| crystal | symmetry | system | functional | remark | electron effective mass [m_e] |
|---|---|---|---|---|---|
| CdGeTi2O6 | R3, no. 146 | - | PBEsol+U | doubtful | 1.42 |
| MoW3O12 | P4, no. 75 | -1% uniaxial strain along [001] | PBE | doubtful | 0.24 |